DFT results

Compound  System  Theory  Remark  Result
low-density amorphous SiO2  one H2O molecule, at one cell's lowest site, centred 3.02 Å from the nearest atom of the undisturbed glass, closest contact H to O 2.21 Å  PBE0-D3(BJ) on r²SCAN+rVV10 geometries  not checked against measurements; the glass is a bond-switching model  solution energy E_sol (gas-phase reference, negative = bound) -0.44 eV
an extra Cu atom in amorphous As2Se3  charge +1, Fermi level at mid-gap, mean over cells' lowest sites  PBEsol on r²SCAN geometries  not checked against measurements; a learned potential made the glass; the guest binds to a flaw of the glass in some cells  solution energy referenced to bulk Cu -0.14 eV; solution energy relative to an isolated Cu atom -4.22 eV
an extra Ca atom in amorphous AlN  charge +2, Fermi level at mid-gap, mean over cells' lowest sites  r2SCAN meta-GGA  not checked against measurements; a learned potential made the glass  solution energy referenced to bulk Ca -0.15 eV; solution energy relative to an isolated Ca atom -2.26 eV
single interstitial Ru atom in a-La2Si2O7  charge 0, mean over cells' lowest sites  HSE06 on r²SCAN geometries  not checked against measurements; a learned potential made the glass  solution energy relative to an isolated Ru atom -2.07 eV